Simulation summary

When Al3PtBa [I4mm] is calculated with anisotropic Eliashberg theory in r²SCAN, the anisotropic Eliashberg Tc (r2SCAN) is 0.9 K.

We ran r²SCAN on a (111)-oriented Pt2SmSi2 surface [P4/nmm] and found that its surface energy is 1.44 J/m2.